## dissociative electron ionisation of an isolated SF5Cl molecule into SF4Cl⁺, atomic fluorine and 2 outgoing electrons
r²SCAN-D4//ωB97X-D3(BJ) results
remark: not checked against measurements
thermochemical threshold energy at 0 K: 13.27 eV

## gas-phase dissociative electron attachment e⁻ + BCl2(OiPr) → BCl2⁻ + OiPr
PBE0-D3(BJ)//ωB97X-D3(BJ) results
remark: not checked against measurements
thermochemical threshold energy at 0 K: 4.51 eV

## gas-phase dissociative ionization e⁻ + Al(allyl)Me2 → Al(allyl)Me + CH3⁺ + 2 e⁻
B2GP-PLYP-D3(BJ)//ωB97X-D3(BJ) results
remark: not checked against measurements
thermochemical threshold energy at 0 K: 13.14 eV

## gas-phase dipolar dissociation e⁻ + Ge(SiH3)4 → Ge(SiH3)3⁻ + SiH3⁺ + e⁻
CCSD(T)//ωB97X-D3(BJ) results
remark: not checked against measurements
thermochemical threshold energy at 0 K: 8.56 eV